Cl on O's site in amorphous InGaZnO4, at an O site originally bonded to Ga at 1.83 Å, Ga at 1.85 Å, Zn at 1.96 Å, Fermi level at the conduction band minimum, against ½Cl2 and ½O2 by HSE06 (relaxed in HSE06) (remark: a learned potential made the glass; not checked against measurements; one site in one model) => formation energy in charge state +1 2.01 eV
two-atom system of uncharged Ne and V in free space, lowest electronic state found, relative to the separate atoms by scalar-relativistic CCSD(T) (remark: not checked against measurements) => interatomic potential at 2.6 Å 0.227 eV